Simulation summary

When a ferroelectric o-phase (Pca21) ZrO$_2$ (001) layer between two grounded O-terminated IrO$_2$ (100) contacts (8 cation planes thick, rutile IrO2 strained to fit the film, single domain, polarization counted from cubic fluorite, polarized from bottom to top, with one O moved from the film's outermost layer into the electrode at the bottom interface, one per 80 Å², neutral cell, planes counted from the interface that the polarization points away from) is calculated with r2SCAN+rVV10 (remark: not checked against measurements; an electrode reconstructed; the film didn't stay uniform, so its phase and any polarization are only the starting ones), the average cation Bader charge in cation layer 7 is 2.67 e and the average cation Bader charge in cation layer 8 is 2.65 e.
We ran r2SCAN+rVV10 on an orthorhombic (Pca2_1) Hf$_{0.5}$Zr$_{0.5}$O$_2$(001) ferroelectric capacitor with Cr(110) electrodes at zero bias (8 cation planes thick, ordered alloy, bcc Cr strained to fit the film, abrupt single-domain model, polarization counted from cubic fluorite, polarized from bottom to top, with one O moved from the film's outermost layer into the electrode at the bottom interface, one per 79 Å², neutral cell, planes counted from the interface that the polarization points away from) (remark: not checked against measurements; the electrode is strained by up to 5.4%) and found that its average cation Bader charge in cation layer 7 is 2.67 e and its average cation Bader charge in cation layer 8 is 2.27 e.
When a shorted capacitor of wurtzite Al0.67Sc0.33N (0001) between Ti-ended TiN(111) electrodes (8 cation planes thick, ordered alloy with zigzag chains of the rarer cation, rock-salt TiN strained to fit the film, single domain, with Al in place of the metal of the electrode's first plane at its top interface, polarized away from the top interface, planes counted from the interface that the polarization points away from) is calculated with r2SCAN+rVV10 (remark: not checked against measurements; the electrode is strained by up to 5.6%; an interface reacted), the average cation Bader charge in cation layer 7 is 2.22 e and the average cation Bader charge in cation layer 8 is 1.72 e.
We ran r2SCAN+rVV10 on a tetragonal PbZr$_{0.5}$Ti$_{0.5}$O$_3$(001) thin film (space group P4mm) with palladium (001) top and bottom electrodes shorted together (17 cation planes thick, ending in PbO, ordered alloy, fcc Pd strained to fit the film, single domain, planes counted from the interface that the polarization points away from) (remark: not checked against measurements; an interface reacted) and found that its average cation Bader charge in cation layer 7 is 1.40 e, its average cation Bader charge in cation layer 8 is 2.45 e, its average cation Bader charge in cation layer 9 is 1.40 e, its average cation Bader charge in cation layer 10 is 2.45 e, its average cation Bader charge in cation layer 11 is 1.40 e and its average cation Bader charge in cation layer 12 is 2.45 e.
When a wurtzite Al$_{0.67}$Sc$_{0.33}$N(0001) capacitor with short-circuited Mo(110) electrodes (8 cation planes thick, ordered alloy with zigzag chains of the rarer cation, bcc Mo strained to fit the film, abrupt single-domain model, polarized from bottom to top, with one N vacancy in the layer of cation plane 3 from the bottom, one per 83 Å², neutral cell, planes counted from the interface that the polarization points away from) is calculated with r2SCAN+rVV10 (remark: not checked against measurements), the average cation Bader charge in cation layer 7 is 2.22 e and the average cation Bader charge in cation layer 8 is 2.03 e.
When a hexagonal wurtzite Ga$_{0.67}$Sc$_{0.33}$N(0001) slab between the N-terminated (111) surfaces of two HfN electrodes shorted together (HfN in the rock-salt structure constrained to the film's in-plane cell, ordered alloy 8 cationic layers thick with minority cations along zigzag chains, one domain, sharp interfaces, polarization directed away from the electrode next to the first layer) is calculated with r2SCAN+rVV10 (remark: not checked against measurements; an electrode reconstructed), the average cation Bader charge in cation layer 7 is 1.70 e and the average cation Bader charge in cation layer 8 is 1.72 e.
When a shorted capacitor of polar (Pca21) Hf0.5Zr0.5O2 (001) between W(110) electrodes (8 cation planes thick, ordered alloy, bcc W strained to fit the film, abrupt single-domain model, polarization counted from cubic fluorite, polarized from bottom to top, with one added H atom between cation planes 4 and 5 from the bottom, one per 79 Å², neutral cell, planes counted from the interface that the polarization points away from) is calculated with r2SCAN+rVV10 (remark: not checked against measurements), the average cation Bader charge in cation layer 7 is 2.66 e and the average cation Bader charge in cation layer 8 is 2.26 e.